{"formula": "ferroelectric o-phase (Pca21) Hf0.5Zr0.5O2 (001) layer between two grounded Mo (110) contacts", "case": "8 cation planes thick, ordered alloy, bcc Mo strained to fit the film, abrupt single-domain model, polarization counted from cubic fluorite, with 1/2 H added for each outermost cation at its top interface, polarized away from the top interface, planes counted from the interface that the polarization points away from", "xc": "r²SCAN+rVV10", "remark": "not checked against measurements", "layer-resolved density of states at EF for cation layer 1 [per eV per cation]": 0.098, "layer-resolved density of states at EF for cation layer 2 [per eV per cation]": 0.0066, "layer-resolved density of states at EF for cation layer 3 [per eV per cation]": 0.00034, "layer-resolved density of states at EF for cation layer 4 [per eV per cation]": 2.9e-05, "layer-resolved density of states at EF for cation layer 5 [per eV per cation]": 5.2e-05, "layer-resolved density of states at EF for cation layer 6 [per eV per cation]": 0.00070}
{"formula": "RuAl(110) (clean surface)", "case": "surface Ru atom (bonded to 6 Al and 4 Ru, and to Cl and W of the adsorbate; 0.2 Å above the adsorbate-free surface's top heavy atom; one of 2 alike) beside intact adsorbed WOCl4, coverage 1.00 per nm²", "xc": "PBEsol ΔSCF on r²SCAN+rVV10 geometries", "remark": "its lab check passed, but had no case like this; at best metastable, as a reacted form is lower", "Ru 3d5/2 binding energy shift relative to the substrate peak [eV]": 0.26}
{"formula": "C54 TiSi2", "sg": "Fddd", "case": "interstitial F, in the lowest form on its migration path", "xc": "RPBE", "remark": "a rival form or path lies close; not checked against measurements", "algebraically smallest eigenvalue of Pij, the elastic dipole tensor (positive if the crystal expands) [eV]": 10.2, "intermediate eigenvalue of the elastic dipole tensor (positive for lattice expansion) [eV]": 11.0, "largest principal value of the elastic dipole tensor (positive for lattice expansion) [eV]": 18.7}
{"formula": "H-terminated Si(111) (one H per top-layer Si atom)", "case": "O atom (in C5H3F6O2; bonded to C, and to Si of the surface; accepting an H bond from O) of reacted hexafluoroacetylacetone (enol) (turned into C5H3F6O2 (with H from the slab, on Si)), coverage 0.87 per nm²", "xc": "PBEsol ΔSCF on r²SCAN+rVV10 geometries", "remark": "not checked against measurements; other products may be lower", "core-level O 1s binding-energy shift (relative to O bonded to C in gaseous Hhfac) [eV]": -1.94}
{"formula": "clean W(110)", "case": "reaction MoOCl4 → MoOCl3* + Cl* at a full inhibitor layer of butanethiol (bound by BuSH → C4H9* + S* + ½ H2; 2.7 per nm²), less one molecule per cell,, 1.48 nm² cell", "xc": "rev-vdW-DF2//r²SCAN+rVV10", "remark": "not checked against measurements", "transition-state energy referenced to the reactants at infinite separation [eV]": -4.43, "surface reaction barrier starting from the adsorbed state [eV]": 0.18}
{"formula": "BH2Cl adsorbed on Cu(111)", "xc": "optB88-vdW//rev-vdW-DF2", "remark": "the same calculation in rev-vdW-DF2 missed its lab check on binding energies", "adsorption Gibbs free energy ΔG_ads(T, p) at T = 200 °C and p = 10 Pa, harmonic approximation [eV]": 0.31, "adsorption Gibbs free energy ΔG_ads(T, p) at T = 300 °C and p = 10 Pa, harmonic approximation [eV]": 0.55, "adsorption Gibbs free energy ΔG_ads(T, p) at T = 400 °C and p = 10 Pa, harmonic approximation [eV]": 0.80}
{"formula": "low-k organosilicate glass (SiCOH) with a 2:3 CH3:Si ratio (Si27C18O45H54 supercell)", "case": "reaction Si-CH3 + H2 → Si-H + CH4 of one molecule with one Si-CH3 bond, at one 1.84 Å bond picked for a low transition state, with the attacked Si bonded to 3 O and 1 C, and the leaving C to 3 H and 1 Si at angles of 110°, 111° and 112° to the bond", "xc": "r²SCAN on r²SCAN+rVV10 geometries", "remark": "the same calculation in r2SCAN+rVV10 missed its lab check on reaction energies; the glass is a bond-switching model", "reaction energy (relative to the gas-phase molecule and pristine glass, by-product in the gas phase, negative if exothermic) [eV]": -0.11}
{"formula": "hafnon (hafnium orthosilicate)", "case": "oxygen-site vacancy, charge -3, spin 1/2, about Cs symmetry, nucleus: Si with 3 O at 1.77 to 1.78 Å and 1 Hf at 2.53 Å, 2.53 Å from the atom with the most spin", "xc": "hybrid DFT (HSE06)", "remark": "the state is in doubt", "net unpaired spin inside the atomic Voronoi polyhedron [electrons]": 0.225, "atomic s spin population ρs (PAW sphere) [electrons]": -0.003, "p-orbital spin population in the atom's PAW sphere [electrons]": 0.043, "integrated d spin density inside the atomic PAW sphere [electrons]": 0.018}
{"formula": "chlorine incorporated in place of oxygen in an amorphous In-Zn-O network (In-to-Zn ratio of 2 to 1)", "case": "at an O site originally bonded to Zn at 1.87 Å, In at 2.04 Å, Zn at 2.05 Å", "xc": "hybrid DFT (HSE06)", "remark": "a learned potential made the glass; not checked against measurements; one site in one model", "transition level ε(+/-) measured down from the CBM [eV]": -0.63}
{"formula": "vanadium on Mo's site beside O on S's site in free-standing monolayer 2H-MoS2", "xc": "hybrid DFT (HSE06)", "remark": "not checked against measurements", "binding energy Eb for neutral defects (energy released on pairing) [eV]": 0.22}
{"formula": "gaseous RhH(CO)", "case": "name: carbonylhydridorhodium", "xc": "ωB97M-V//ωB97X-D3(BJ)", "remark": "not checked against measurements", "vertical ionization energy [eV]": 8.14, "adiabatic ionization energy [eV]": 7.98, "E(neutral) − E(anion) with both at the neutral equilibrium geometry [eV]": 0.40, "electron affinity (adiabatic) [eV]": 1.27, "vertical detachment energy of the anion [eV]": 2.17}
{"formula": "gaseous Ta(NH2)5", "case": "name: pentaamidotantalum", "xc": "ωB97M-V//ωB97X-D3(BJ)", "remark": "not checked against measurements", "vertical ionization energy [eV]": 8.50, "adiabatic ionization energy [eV]": 7.64, "electron affinity (adiabatic) [eV]": 0.05, "vertical detachment energy of the anion [eV]": 0.55}
{"formula": "scandium trialuminide", "sg": "No. 221", "case": "V_Sc–N complex, N next to 4 Al and 1 Sc", "xc": "r²SCAN+rVV10 on rescaled r²SCAN geometries", "remark": "not checked against measurements", "ZPE-uncorrected E_bind(N_i–vacancy) with attraction taken as positive [eV]": 0.27, "N–vacancy binding energy (relative to interstitial N, positive for attraction, with r2SCAN ZPE correction) [eV]": 0.27}
{"formula": "gas-phase dissociative electron attachment e⁻ + Zr(CH2tBu)Cl3 → Zr(CH2tBu)Cl2⁻ + Cl", "xc": "r²SCAN-D4//ωB97X-D3(BJ)", "remark": "not checked against measurements; a ground state's spin is unsure", "thermochemical threshold at 0 K [eV]": 4.10}
{"formula": "amorphous InGaZnO4 quenched at 270 K/ps", "case": "In atom (neighbours O at 2.06, 2.09, 2.09, 2.18 and 2.51 Å; nearest metal Zn at 3.03 Å; 3.67 Å from the defect) at an O vacancy (charge +1; the missing O was bonded to 1 In and 2 Ga; nearest metals Ga at 1.5 Å, Ga at 1.7 Å, In at 2.4 Å, In at 3.4 Å and In at 3.7 Å)", "xc": "DFT (r2SCAN)", "remark": "a learned potential made the glass; this form is never the stable one in HSE06", "s contribution to the local spin moment in the PAW sphere [electrons]": 0.002, "p-orbital spin population in the atom's PAW sphere [electrons]": 0.000, "d contribution to the atomic spin moment inside the PAW sphere [electrons]": 0.000}
{"formula": "F on O's site in amorphous Ga2O3", "case": "at an O site originally bonded to Ga at 1.79 Å, Ga at 1.86 Å, Ga at 1.98 Å", "xc": "HSE06 (relaxed in HSE06)", "remark": "a learned potential made the glass; not checked against measurements; one site in one model", "V_O filling energy per ½F2 (charge 0 vacant, +1 occupied, εF at the CBM, negative if energy is released) [eV]": -3.13, "V_O filling energy per ½F2 (charge +2 vacant, +1 occupied, εF at the CBM, negative if energy is released) [eV]": -5.93}
{"formula": "(Gd,Ce):HfO2, tetragonal P42/nmc, 6.25% Gd plus 3.12% Ce cation-site substitution with compensating vacancies on 1.56% of O sites", "case": "stress-free, one quasi-random Hf29Gd2CeO63 cell", "xc": "DFT (PBEsol)", "remark": "not checked against measurements; the tetragonal cell is distorted, and is tetragonal only on average", "shortest pseudocubic lattice parameter [Å]": 5.088, "middle pseudocubic lattice parameter [Å]": 5.105, "max(apc, bpc, cpc) [Å]": 5.158}
{"formula": "bare Ru(0001)", "case": "reaction Hf(MeCp)2Me(OMe) → C14H19HfO* + H* (by C-H scission; Hf(MeCp)2Me(OMe) = methoxo(methyl)bis(methylcyclopentadienyl)hafnium) at a full inhibitor layer of acetic acid (bound by AcOH → C2H3O2* + ½ H2; 7.6 per nm²), 1.57 nm² cell, gas at 10 Pa", "xc": "transition-state theory on r²SCAN+rVV10", "remark": "not checked against measurements; from a constrained structure, not a true saddle; the final products' energy is unknown; the inhibitors move aside, over an unknown barrier; with estimated vibrations", "common logarithm of the net per-site reaction rate in s⁻¹ at 150 °C, competition from other reactions ignored": -47.3, "common logarithm of the net per-site reaction rate in s⁻¹ at 250 °C, competition from other reactions ignored": -39.2, "common logarithm of the net per-site reaction rate in s⁻¹ at 350 °C, competition from other reactions ignored": -33.6}
{"formula": "molybdenum phosphide", "sg": "No. 187", "case": "free-standing (10-10) slab, 1.68 nm thick,, 12 atomic layers, unlike faces with the top one P-terminated", "xc": "PBEsol + non-self-consistent spin-orbit coupling on rescaled r²SCAN geometries", "electronic density of states at the Fermi energy, N(EF) [states/(eV atom)]": 0.519}
{"formula": "SrSn", "sg": "No. 63", "case": "r2SCAN structure, axes c < a < b", "xc": "r²SCAN+SOC + Boltzmann transport with a constant relaxation time", "remark": "the same calculation in r2SCAN missed its lab check on Hall coefficients for a constant mean free path; the mean Hall coefficient's sign depends on the scattering that is assumed; so anisotropic that a polycrystal's value can lie far from the mean", "ordinary Hall coefficient R0 at 295 K in a weak field parallel to a (negative for electron-like carriers) [×10⁻¹⁰ m³/C]": -8.20, "low-field ordinary Hall constant at 295 K for a field applied along the b direction (positive if hole-like) [×10⁻¹⁰ m³/C]": 15.1, "RH (ordinary, B → 0, B ∥ c, T = 295 K, negative if electron-like) [×10⁻¹⁰ m³/C]": 1.79, "ordinary ⟨RH⟩ (295 K, B → 0, orientation average) [×10⁻¹⁰ m³/C]": 2.91}
{"formula": "Cu3Al", "sg": "Pmmn", "case": "interstitial Cu, with the a axis shorter than b", "xc": "LAK + defect scattering theory", "remark": "not checked against measurements; may not be converged with the cell's size; a host atom left its site as it relaxed; another form has nearly the same energy", "isotropic average of the dilute-limit defect resistivity per at.% [μΩ cm per at.%]": 6.27}
{"formula": "the gas-phase reaction InMe2(OSiMe3) → InMe2 + OSiMe3", "xc": "PBE0-D3(BJ)", "remark": "not checked against measurements", "BDE_298 [kJ mol⁻¹]": 392.2, "reaction entropy at 298 K and 1 bar [J/(mol K)]": 177}
{"formula": "gallium(III) nitride", "case": "copper at the gallium position, charge 0, spin 1, about Cs symmetry, nucleus: Cu with 4 N at 1.96 to 1.99 Å, part of the defect and with the most spin", "xc": "hybrid DFT (HSE06)", "net unpaired spin inside the atomic Voronoi polyhedron [electrons]": 0.837, "atomic s spin population ρs (PAW sphere) [electrons]": -0.009, "p-orbital spin population in the atom's PAW sphere [electrons]": 0.030, "integrated d spin density inside the atomic PAW sphere [electrons]": 0.787}
{"formula": "gas-phase dissociative electron attachment e⁻ + Sn(OH)(OiPr) → Sn(OH)⁻ + OiPr", "xc": "PBE0-D3(BJ)//ωB97X-D3(BJ)", "remark": "not checked against measurements", "thermochemical threshold at 0 K [eV]": 2.54}